silanol-terminated SiO2(101) in the α-cristobalite structure, α_OH = 4.9 OH/nm² (single silanols only), reaction O-Zr(NEtMe)3* + O3 → O-Zr(NEtMe)2(NMeCHMe-OOOH)* (oxidant's insertion; following O-H* + Zr(NEtMe)4 → O-Zr(NEtMe)3* + HNEtMe; the grafted Zr is bonded to one O and one OH of the surface), A = 1.63 nm² per surface cell by r2SCAN+rVV10 (remark: an electron probably moves on adsorption; its electronic state is in doubt; the surface has already gained unpaired spins) => zero-point correction to the activation barrier (from the adsorbed state) -0.13 eV, zero-point correction to the adsorption energy before reaction 0.06 eV
a-In–Ga–Zn–O with cation ratio In:Ga:Zn = 2:3:1, In atom (bonded to 5 O; 3.75 Å from the defect) at interstitial H (charge +1; as a hydroxyl; nearest metals Ga at 2.4 Å, Ga at 2.5 Å, In at 2.7 Å, Ga at 2.9 Å and Ga at 3.0 Å) by LAK on r2SCAN geometries (remark: such values missed their lab check, which had only other elements; a learned potential made the glass) => quadrupole coupling C_Q of ¹¹⁵In -192 MHz